r2SCAN+rVV10 predicts that a free-standing (010) slab of antipolar orthorhombic (Pbca) Hf0.5Zr0.5O2 with 6 cation layers (10.0 x 5.2 x 5.1 Å reference cell for hkl, interleaved Hf and Zr planes, uncovered surfaces) (remark: not checked against measurements) has a vertical distance from cation layer 1 to cation layer 2, counted from the face where the vacuum level is higher of 2.516 Å, a vertical distance from cation layer 2 to cation layer 3, counted from the face where the vacuum level is higher of 2.632 Å, a vertical distance from cation layer 3 to cation layer 4, counted from the face where the vacuum level is higher of 2.618 Å, a vertical distance from cation layer 4 to cation layer 5, counted from the face where the vacuum level is higher of 2.639 Å and a vertical distance from cation layer 5 to cation layer 6, counted from the face where the vacuum level is higher of 2.553 Å.
r2SCAN+rVV10 gives an unsupported 8-cation-layer (011) slab cleaved from ferroelectric o-ZrO2 (Pca21) (polar axis along c, 2 H2O adsorbed on each surface and 1 H⁺ transferred from the positive to the negative surface per 38 Å² cell) (remark: not checked against measurements) a cation layer 1–2 spacing (numbering from the +P face) of 1.686 Å, a cation layer 2–3 spacing (numbering from the +P face) of 1.850 Å, a cation layer 3–4 spacing (numbering from the +P face) of 1.780 Å, a cation layer 4–5 spacing (numbering from the +P face) of 1.801 Å, a cation layer 5–6 spacing (numbering from the +P face) of 1.787 Å and a cation layer 6–7 spacing (numbering from the +P face) of 1.813 Å.
r2SCAN+rVV10 predicts that a free-standing (100) film of 4 cation layers cut from tetragonal (P42/nmc) HfO2 (indexed on a 3.6 × 3.6 × 5.2 Å cell, bare) (remark: not checked against measurements; the film left that phase as it relaxed, and what it became depends on the search) has a d_1,2 (cation layers numbered from the surface, mean of both surfaces) of 1.113 Å and a d_2,3 (cation layers numbered from the surface, mean of both surfaces) of 2.599 Å.